r²SCAN run on RuCoPtNi(110) in P4mm, tetragonal, slab thickness = 5.6 Å finished: calculated VBM–CBM gap = 0.00 eV
PBEsol run on CoSn2, (101) film, ~8 Å thick, outermost Sn replaced by Si finished: density of states within about 0.2 eV of the Fermi energy = 0.723 states/eV per atom